DFT results

## Ta(CH3)3Cl2* dissociation into Ta(CH3)3Cl* and Cl* on Si-terminated TaSi2(10-12) with 17.7 preadsorbed Ta atoms per nm², cell cross-section 1.53 nm^2
rev-vdW-DF2 results
remark: the layer has a lower arrangement that the search missed; the barrier may be far too high, as the path may not begin at the reactant's lowest pose; the surface itself rearranges
Ta-Cl distance in the transition state (breaking bond): 2.87 Å
magnitude of the transition state's imaginary frequency (rigid slab): 65 cm-1
net Bader charge on the adsorbate in the transition state: -2.12 e
zero-point correction to the forward barrier: -0.09 eV

## reaction Ta(CH3)3Cl2* → Ta(CH3)3Cl* + Cl* on Al-terminated Al3Ta(110) precovered with 5.0 C2H5 per nm², cell cross-section 1.4 nm^2
rev-vdW-DF2 results
remark: the barrier may be too high, as the path starts above the reactants' lowest state; the layer rearranges into a higher form than its reference, and a lower one may exist
Ta-Cl distance in the transition state (breaking bond): 3.57 Å
magnitude of the transition state's imaginary frequency (rigid slab): 39 cm-1
net Bader charge on the adsorbate in the transition state: -0.42 e
zero-point correction to the forward barrier: -0.10 eV